DFT results

When palmierite-type Sr3(PO4)2 is calculated with PBE+D3, the computed least direct gap is 5.81 eV.

We ran BLYP on Rb2CuVS4 (Fddd) and found that its computed least direct gap is 1.45 eV.